DFT results

## MgIrF6 (R-3)
DFT (LDA) results
remark: doubtful: the smearing may have much effect on the result
largest spin moment on one atom: 0.589 μB

## ordered Sn₀.₅Ge₀.₅Se (C2/m, no. 12)
DFT (r2SCAN) results
shortest distance from Sn to its first shell of neighbours: 2.977 Å
longest distance from Sn to its first shell of neighbours: 2.979 Å

## Hf₂NiSi₂ (C2/m, no. 12)
PET-OMat-S (machine-learned potential) results
lowest optical phonon at the zone centre (negative if imaginary): 93.05 cm⁻¹

## PtPd₄Ag₃Au (Imm2, no. 44), shear strain of +2.25% between the [001] and [100] directions
MACE-MPA-0 (machine-learned potential) results
energy relative to the unstrained cell: 1.697 meV/atom
shear stress: 1.463 GPa